Simulation summary

CH3C(C)C(CH)(CH3)O* + O* -> CH3C(C)C(C)(CH3)O* + OH* on Ru (0001)
functional: rev-vdW-DF2
remark: this method missed its lab check
activation barrier from reactants adsorbed at infinite separation: 1.46 eV

surface step Si2H6* + F* → SiH3SiH2* + HF* on an Mo(110) slab carrying 7.1 preadsorbed F atoms per nm², slab area 1.12 × 10⁻¹⁴ cm² per cell
functional: optB88-vdW//rev-vdW-DF2
remark: the same calculation in rev-vdW-DF2 missed its lab check on clean surfaces' barriers; the layer rearranges into a higher form than its reference, and a lower one may exist; an adsorbate has partly split; an adsorbed state may be short-lived; it may split as it lands
activation barrier from reactants adsorbed at infinite separation: 1.67 eV

surface step BH3* + Cl* → BH2* + HCl* on an Rh(111) slab carrying 6.0 preadsorbed Cl atoms per nm², slab area 1.01 × 10⁻¹⁴ cm² per cell
functional: optB88-vdW//rev-vdW-DF2
remark: the same calculation in rev-vdW-DF2 missed its lab check on clean surfaces' barriers; the barrier may be too high, as the path starts above the reactants' lowest state; the layer rearranges into a higher form than its reference, and a lower one may exist; only an estimate, as no saddle converged
activation barrier from reactants adsorbed at infinite separation: 1.17 eV
activation energy of the reverse reaction from the separately adsorbed products: 0.86 eV

Langmuir–Hinshelwood step acac(a) + H2O(a) → Hacac(a) + OH(a) over Ir(211), Hacac: acetylacetone (enol), acac: acetylacetonate
functional: RPBE//rev-vdW-DF2
activation barrier from reactants adsorbed at infinite separation: 0.39 eV